HSEsol+SOC run on TaMo2VSi4 [Pmm2] finished: density of states within about 0.2 eV of the Fermi energy = 0.388 states/eV per atom
DFT (LDA) run on Pd2CuSn4 [R-3m], pressure: 3 GPa finished: density of states within about 0.2 eV of the Fermi energy = 0.360 states/eV per atom
DFT (LDA) run on Nb4PdAg [Cmmm] finished: density of states within about 0.2 eV of the Fermi energy = 0.551 states/eV per atom
DFT (PBEsol) run on TiCu2Sb [P4/mmm] finished: density of states within about 0.2 eV of the Fermi energy = 0.442 states/eV per atom, average vF = 4.628 10⁵ m/s, GH = 64.90 GPa, Young's modulus (Voigt–Reuss–Hill average) = 167.7 GPa, C11 = 215.9 GPa, C12 = 113.1 GPa
LAK run on AuZnGa [P-62m] finished: density of states within about 0.2 eV of the Fermi energy = 0.280 states/eV per atom
DFT (LDA) run on TaCu2Ga3 [P4/mmm] finished: density of states within about 0.2 eV of the Fermi energy = 0.417 states/eV per atom
SCAN+rVV10 run on Au4CuSi [Cmmm], on the lattice of Au4CuGa finished: density of states within about 0.2 eV of the Fermi energy = 0.307 states/eV per atom
DFT (r2SCAN) run on YRe2Ga2C [P4/mmm] finished: density of states within about 0.2 eV of the Fermi energy = 0.419 states/eV per atom
hybrid DFT (HSE06) run on ZrPt2Ag [P4/mmm] finished: density of states within about 0.2 eV of the Fermi energy = 0.221 states/eV per atom, average vF = 8.323 10⁵ m/s
HSEsol run on Zr3Ag2PdAl3 [P-62m] finished: density of states within about 0.2 eV of the Fermi energy = 0.330 states/eV per atom
hybrid DFT (HSE06) run on HfGe [Fm-3m] finished: density of states within about 0.2 eV of the Fermi energy = 0.181 states/eV per atom, average vF = 6.755 10⁵ m/s
rVV10 run on SnVSe2Te2 [P3m1] finished: density of states within about 0.2 eV of the Fermi energy = 0.519 states/eV per atom, electron spin polarization in an energy window around EF = 11.39 %, largest atomic spin magnetic moment = 1.019 Bohr magnetons
DFT (PBEsol) run on Ti3MoAl2 [P-3m1] finished: density of states within about 0.2 eV of the Fermi energy = 0.448 states/eV per atom, GH = 70.07 GPa, Young's modulus (Voigt–Reuss–Hill average) = 181.3 GPa, C11 = 257.4 GPa, C12 = 113.7 GPa, C13 = 75.75 GPa
OFR2 run on VCo2Zn [P4/mmm], +3% shear strain between [110] and [001] finished: density of states within about 0.2 eV of the Fermi energy = 1.071 states/eV per atom, average vF = 1.776 10⁵ m/s, strain energy per atom = 2.966 meV/atom, shear stress σs = 2.811 GPa
optPBE-vdW run on FeMnO3 [R-3] finished: density of states within about 0.2 eV of the Fermi energy = 0.387 states/eV per atom, electron spin polarization in an energy window around EF = -99.75 %, largest atomic spin magnetic moment = 3.478 Bohr magnetons
r2SCAN+D3(BJ) run on TiSnPtSe6 [P3m1] finished: density of states within about 0.2 eV of the Fermi energy = 0.137 states/eV per atom
DFT (r2SCAN) run on Ir3In2Al [P4/mmm], +3.6% biaxial strain in the (001) plane finished: density of states within about 0.2 eV of the Fermi energy = 0.325 states/eV per atom, strain energy per atom = 30.29 meV/atom, average in-plane normal stress (+ tensile, − compressive) = 7.226 GPa
GAM run on GaAs [I4mm] finished: density of states within about 0.2 eV of the Fermi energy = 0.446 states/eV per atom, average vF = 7.757 10⁵ m/s, direction-averaged ωp = 6.093 eV, bare in-plane plasma frequency ωp,ab = 7.325 eV, Drude plasma frequency for light polarized along c = 2.016 eV, orientation-averaged ρλ product = 12.19 10⁻¹⁶ Ω m²
optB86b-vdW run on CuInPd [P21/m] finished: density of states within about 0.2 eV of the Fermi energy = 0.271 states/eV per atom
DFT (LDA) run on Sr2RuGa [R3m] finished: density of states within about 0.2 eV of the Fermi energy = 0.833 states/eV per atom, average vF = 3.409 10⁵ m/s
DFT (PBEsol) run on W3Al2 [P4/mbm] finished: density of states within about 0.2 eV of the Fermi energy = 0.709 states/eV per atom
DFT (LDA) run on MnWF6 [R-3] finished: density of states within about 0.2 eV of the Fermi energy = 0.810 states/eV per atom, electron spin polarization in an energy window around EF = -100 %, largest atomic spin magnetic moment = 4.435 Bohr magnetons
hybrid DFT (HSE06) run on rutile WO2, biaxial ε∥ = +1%, (100) plane finished: density of states within about 0.2 eV of the Fermi energy = 0.230 states/eV per atom
rVV10 run on VClBr3 [Pmn21], pressure: 2 GPa finished: density of states within about 0.2 eV of the Fermi energy = 0.869 states/eV per atom, electron spin polarization in an energy window around EF = 100 %, largest atomic spin magnetic moment = 0.933 Bohr magnetons
rVV10 run on fluorite-type CoSi2 [Fm-3m], -3% [111] uniaxial strain finished: density of states within about 0.2 eV of the Fermi energy = 0.361 states/eV per atom, average vF = 7.095 10⁵ m/s, strain energy per atom = 9.216 meV/atom, uniaxial stress σ (positive in tension) = -7.265 GPa
DFT (r2SCAN) run on Ti2Ga [P63/mmc] finished: density of states within about 0.2 eV of the Fermi energy = 1.070 states/eV per atom, GH = 71.58 GPa, Young's modulus (Voigt–Reuss–Hill average) = 181.3 GPa, C11 = 231.2 GPa, C12 = 115.9 GPa, C13 = 59.16 GPa
TPSS run on CoIrAg [I4mm] finished: density of states within about 0.2 eV of the Fermi energy = 1.048 states/eV per atom, average vF = 3.052 10⁵ m/s, electron spin polarization in an energy window around EF = -12.33 %, largest atomic spin magnetic moment = 1.714 Bohr magnetons
MS2 run on CaIrP [P-6m2] finished: density of states within about 0.2 eV of the Fermi energy = 0.651 states/eV per atom, average vF = 5.216 10⁵ m/s
vdW-DF-cx run on RuRh3Al4 [P4/mmm], same cell size and shape as RuCo3Al4 finished: density of states within about 0.2 eV of the Fermi energy = 0.196 states/eV per atom
hybrid DFT (HSE06) run on CaLaNiCu [Amm2] finished: density of states within about 0.2 eV of the Fermi energy = 0.595 states/eV per atom, average vF = 3.982 10⁵ m/s
SCAN run on LaRhIn5 [P4/mmm] finished: density of states within about 0.2 eV of the Fermi energy = 0.312 states/eV per atom
hybrid DFT (HSE06) run on Zr6Si2Al [P-62m] finished: density of states within about 0.2 eV of the Fermi energy = 0.659 states/eV per atom